DFT results

According to r²SCAN, substitutional gold on the vanadium site in orthorhombic VNbO$_{5}$ in Pnma (site fraction 1/4) has a mean distance from the doped site to its 4 nearest neighbours of 1.918 Å and a change in volume per atom of -2.439 %.

According to OFR2, Ni substituting for Ru in RuCuAl3 in I4mm (1 in 5) has a density of states within about 0.4 eV of the Fermi level of 0.324 states/eV per atom.

According to EV93, the (11$\bar{2}$0) rhombohedral DyLiSe$_{2}$ surface in R$\bar{3}$m (film thickness 4.0 Å) has a magnetic moment of 1.25 μB per atom.

At the r²SCAN level, the (110) surface of Cs2AgRhF6 in Fm-3m (6.2 Å film) shows an ionization energy of 5.29 eV.

At the MACE-MPA-0 (machine-learned potential) level, cubic Rh$_{2}$Mg in Fd$\bar{3}$m shows a formation energy of -0.24 eV per atom.

According to PBEsol+D3(BJ), substitutional nitrogen on the oxygen site (site 2 of 2) in orthorhombic Sn$_{2}$CaO$_{3}$ in Pnma (8.33% N doping) has a net spin moment of the cell of 1 μB and a largest spin moment on one atom of 0.282 μB.

According to MS0, L21 Fe$_{2}$MnSi has a density of states within about 0.4 eV of the Fermi level of 0.691 states/eV per atom, a spin polarisation near the Fermi level of 99.01 % and a largest spin moment on one atom of 2.475 μB.

According to HSE, the (11$\bar{2}$0) trigonal ordered Mg$_{0.25}$Cd$_{0.75}$S$_{0.75}$Se$_{0.25}$ surface in P3m1 (film thickness 10.4 Å) has an electron affinity of 3.77 eV.